Simulation summary

| compound | symmetry | system | method | remark | result | experiment |
|---|---|---|---|---|---|---|
| Lu2CuS4 | I4/mmm | on the lattice of Ce2CuS4 | PBEsol | - | mean distance to the nearest neighbour 2.438 Å; mean distance from the Lu site to its 9 nearest neighbours 3.018 Å | - |
| YPb3 | Pm-3m | - | RPBE | - | theoretical band gap 0.00 eV | band gap 0 eV (L1_2, a metal, no gap) |
| antifluorite Na2Se | Fm-3m | +2% biaxial strain in the (110) plane | GLLB-SC | doubtful | hole mass (harmonic mean over directions) 1.150 m_e | - |
| Hf2SnSiO8 | I-4m2 | - | r2SCAN | doubtful | hole mass (harmonic mean over directions) 3.872 m_e | - |